{"formula": "FePt8", "sg": "I4/mmm", "xc": "r2SCAN meta-GGA", "net spin moment [Bohr magnetons per atom]": 0.66}
{"formula": "GeNi2Te", "sg": "R3m", "xc": "r2SCAN meta-GGA", "mean atomic volume [Å³/atom]": 17.1}
{"formula": "HNb8O14", "sg": "P2/m", "xc": "r2SCAN meta-GGA", "density [g/cm³]": 5.66, "energy above the convex hull of competing phases [meV atom⁻¹]": 56, "cohesive energy [eV per atom]": 6.59, "DOS at E_F [per eV per atom]": 0.25}
{"formula": "Ca2Cu2Ni", "sg": "Cmcm", "xc": "r2SCAN meta-GGA", "density [g/cm³]": 4.36, "energy above the convex hull of competing phases [meV atom⁻¹]": 69, "cohesive energy [eV per atom]": 3.37, "DOS at E_F [per eV per atom]": 0.41}
{"formula": "α-NaO3V", "xc": "DFT (PBEsol)", "compression modulus [GPa]": 33}
{"formula": "MgO6Sc2Sn", "sg": "R-3", "xc": "r2SCAN meta-GGA", "compression modulus [GPa]": 124}
{"formula": "CoFe6Ge (001)", "sg": "P4/mmm", "xc": "r2SCAN meta-GGA", "γ_surf [J/m2]": 1.96}
{"formula": "Ag3AlLaO12Ta3 (11-20)", "sg": "R-3c", "xc": "r2SCAN meta-GGA", "γ_surf [J/m2]": 1.10}